MgCdS2 in R3m, rhombohedral, (11-20) slab, 6.1 Å film by r2SCAN+D3(BJ)-ATM -> theoretical bandgap 2.81 eV
YTiIr2Al in I-4m2, (100) surface, 8.0 Å film by r2SCAN+SOC -> work function φ 3.80 eV
Pd2AuAg2In2 in C2/m, monoclinic, (100) slab, 9.1 Å film by r2SCAN+D3(BJ)-ATM (remark: doubtful: it includes the strain energy of another functional's geometry) -> specific surface energy 1.21 J/m^2
MgHg4Se5 in I-4m2, tetragonal, (100) slab, 8.7 Å film by DFT-r2SCAN -> theoretical bandgap 1.02 eV